Calculated properties

At the the study of adsorption in the RPA (on RPBE's orbitals and structures) level, Ni₅SrAs₃ (001) (No. 63) shows an energy of CO on one atom less that at its best other site, in the RPA of -0.18 eV.

According to the study of adsorption in the RPA (on RPBE's orbitals and structures), the (10-10) surface of BaRh6B4 (P6/mmm) has an energy of CO on one atom less that at its best other site, in the RPA of 0.10 eV.

According to the study of adsorption in the RPA (on RPBE's orbitals and structures), Pd₂MgCa₂ (112) (No. 71) has an energy of CO on one atom less that at its best other site, in the RPA of -0.05 eV and an energy of H on one atom less that at its best other site, in the RPA of -0.05 eV.

At the the study of adsorption in the RPA (on RPBE's orbitals and structures) level, W₂Ti₂C₃ (311̄) (No. 12) shows an energy of CO on one atom less that at its best other site, in the RPA of 0.43 eV.

At the the study of adsorption in the RPA (on RPBE's orbitals and structures) level, cubic ZrN (100) shows an energy of CO on one atom less that at its best other site, in the RPA of -0.09 eV.

At the the study of adsorption in the RPA (on RPBE's orbitals and structures) level, Pt₄Si (001) (No. 129) shows an energy of CO on one atom less that at its best other site, in the RPA of 0.34 eV.

At the the study of adsorption in the RPA (on RPBE's orbitals and structures) level, L12 InPt₃ (111) (No. 221) shows an energy of CO on one atom less that at its best other site, in the RPA of 0.05 eV.

According to the study of adsorption in the RPA (on RPBE's orbitals and structures), the (110) surface of VRh (Cmmm) has an energy of CO on one atom less that at its best other site, in the RPA of -0.09 eV.

At the the study of adsorption in the RPA (on RPBE's orbitals and structures) level, Zn₇Nb₆ (0001) (No. 166) shows an energy of CO on one atom less that at its best other site, in the RPA of 0.55 eV.

At the the study of adsorption in the RPA (on RPBE's orbitals and structures) level, Ru₃LuB₂ (101̄0) (No. 191) shows an energy of CO on one atom less that at its best other site, in the RPA of 0.10 eV.

According to the study of adsorption in the RPA (on RPBE's orbitals and structures), the (111) surface of Pt3Al (Pm-3m) has an energy of CO on one atom less that at its best other site, in the RPA of -0.03 eV and an energy of H on one atom less that at its best other site, in the RPA of 0.18 eV.

At the the study of adsorption in the RPA (on RPBE's orbitals and structures) level, the (001) surface of Cr3Ni (Cmmm) shows an energy of CO on one atom less that at its best other site, in the RPA of 0.15 eV.

According to the study of adsorption in the RPA (on RPBE's orbitals and structures), the (110) surface of L10 TiGa (P4/mmm) has an energy of CO on one atom less that at its best other site, in the RPA of 0.26 eV.

At the the study of adsorption in the RPA (on RPBE's orbitals and structures) level, the (001) surface of Pd5Au2Sb (I4/mmm) shows an energy of CO on one atom less that at its best other site, in the RPA of 0.01 eV.

According to the study of adsorption in the RPA (on RPBE's orbitals and structures), Ta₅ZrC₅ (021) (No. 8) (sites: 2) has an energy of CO on one atom less that at its best other site, in the RPA of 0.21 eV.